{"compound": "VNi3 intermetallic", "space_group": "Pmmn", "system": "(001) facet, 8.7 Å film", "method": "HSE12", "remark": "doubtful: it includes the strain energy of another functional's geometry", "surface formation energy [J/m^2]": 2.45}
{"compound": "GaPSbSr2", "space_group": "P21/m", "system": "(010) facet, 8.8 Å film", "method": "r2SCAN+SOC", "remark": "doubtful: it includes the strain energy of another functional's geometry", "surface formation energy [J/m^2]": 0.53}
{"compound": "Ca2HfPbO6", "space_group": "P21/c", "system": "(010) surface, 8.7 Å film", "method": "MACE-MPA-0 (machine-learned potential)", "surface formation energy [J/m^2]": 1.08}
{"compound": "CdPb4S3Se2", "space_group": "I4mm", "system": "(100) facet, 6.3 Å film", "method": "TPSS", "remark": "doubtful: it includes the strain energy of another functional's geometry", "surface formation energy [J/m^2]": 0.49}
{"compound": "ClCuIO2Sr2", "space_group": "I4mm", "system": "(100) facet, 5.9 Å film", "method": "HISS", "remark": "doubtful: it includes the strain energy of another functional's geometry", "surface formation energy [J/m^2]": 0.89}
{"compound": "Mg2S4SeZn3", "space_group": "Imm2", "system": "(010) facet, 7.8 Å film", "method": "hybrid DFT (HSE06)", "surface formation energy [J/m^2]": 0.49}
{"compound": "TbTi2Ga4 intermetallic", "space_group": "I4/mmm", "system": "(101) facet, 12.6 Å film", "method": "PET-OMat-S (machine-learned potential)", "surface formation energy [J/m^2]": 1.23}
{"compound": "Ca2MgPt2", "space_group": "Immm", "system": "(100) surface, 6.4 Å film", "method": "hybrid DFT (HSE06)", "remark": "doubtful: it includes the strain energy of another functional's geometry", "surface formation energy [J/m^2]": 1.04}
{"compound": "potassium thallium chloride (KTlCl4)", "space_group": "I41/a", "system": "(001) facet, 11.3 Å film", "method": "DFT (PBEsol)", "surface formation energy [J/m^2]": 0.08}
{"compound": "As2BGa", "space_group": "P3m1", "system": "(11-20) facet, 14.6 Å film", "method": "DFT (PBEsol)", "surface formation energy [J/m^2]": 0.38}
{"compound": "Y6Rh5Ga intermetallic", "space_group": "Immm", "system": "(001) facet, 21.7 Å film", "method": "DFT (r2SCAN)", "surface formation energy [J/m^2]": 1.29}
{"compound": "K2CuIrH6", "space_group": "P-3m1", "system": "(11-20) surface, 5.6 Å film", "method": "DFT (PBEsol)", "surface formation energy [J/m^2]": 0.31}
{"compound": "NbNi intermetallic", "space_group": "P4/mmm", "system": "(110) facet, 13.4 Å film", "method": "hybrid DFT (HSE06)", "remark": "doubtful: it includes the strain energy of another functional's geometry", "surface formation energy [J/m^2]": 2.37}
{"compound": "Sc3Pd2Zn intermetallic", "space_group": "P4/mmm", "system": "(110) facet, 9.3 Å film", "method": "HSEsol", "remark": "doubtful: it includes the strain energy of another functional's geometry", "surface formation energy [J/m^2]": 1.43}
{"compound": "D1a Ni4W", "system": "(101) facet, 6.0 Å film", "method": "hybrid DFT (HSE06)", "remark": "doubtful: it includes the strain energy of another functional's geometry", "surface formation energy [J/m^2]": 3.06}
{"compound": "Pd2AuAg2In2 intermetallic", "space_group": "C2/m", "system": "(100) facet, 9.1 Å film", "method": "DFT (PBEsol)", "remark": "doubtful: the cells may differ in a second way, such as a distortion that only some of them made, so their differences needn't come from the stated change", "surface formation energy [J/m^2]": 1.11}
{"compound": "ordered Ta0.5Nb0.5P", "space_group": "Pc", "system": "(010) facet, 4.7 Å film", "method": "SCAN+rVV10", "remark": "doubtful: it includes the strain energy of another functional's geometry", "surface formation energy [J/m^2]": 2.32}
{"compound": "Ba5Sr2Au2 intermetallic", "space_group": "P-3m1", "system": "(11-20) facet, 6.7 Å film", "method": "AM05", "remark": "doubtful: it includes the strain energy of another functional's geometry", "surface formation energy [J/m^2]": 0.53}
{"compound": "TaRuCu2", "space_group": "I4/mmm", "system": "(100) surface, 7.3 Å film", "method": "r2SCAN+SOC", "surface formation energy [J/m^2]": 2.50}
{"compound": "strontium tin fluoride (SrSnF6)", "space_group": "Fm-3m", "system": "(001) facet, 4.4 Å film", "method": "r2SCAN+D3(BJ)", "surface formation energy [J/m^2]": 0.37}
{"compound": "BiCaClO2", "space_group": "P21/m", "system": "(010) facet, 10.2 Å film", "method": "DFT (LDA)", "remark": "doubtful: it includes the strain energy of another functional's geometry", "surface formation energy [J/m^2]": 0.71}
{"compound": "niobium nitride (Nb4N5)", "space_group": "I4/m", "system": "(110) facet, 19.3 Å film", "method": "MS-PBEl", "remark": "doubtful: it includes the strain energy of another functional's geometry", "surface formation energy [J/m^2]": 2.03}
{"compound": "BaZn2Si2", "space_group": "I4/mmm", "system": "(100) surface, 4.4 Å film", "method": "hybrid DFT (HSE06)", "remark": "doubtful: it includes the strain energy of another functional's geometry", "surface formation energy [J/m^2]": 0.81}
{"compound": "MgZrCo2 intermetallic", "space_group": "Fm-3m", "system": "(110) facet, 8.6 Å film", "method": "hybrid DFT (HSE06)", "remark": "doubtful: it includes the strain energy of another functional's geometry", "surface formation energy [J/m^2]": 2.28}